DFT results

We ran DFT (r2SCAN) on Sc₂CuSn₆ (Cmmm) and found that its Sc 3d orbital occupancy per atom is 1.9, its band center ε_3d − E_F of occupied Sc states is -1.76 eV, its Cu 3d orbital occupancy per atom is 9.7, its band center ε_3d − E_F of occupied Cu states is -3.86 eV, its Sn 5s orbital occupancy per atom is 1.5 and its band center ε_5s − E_F of occupied Sn states is -7.36 eV.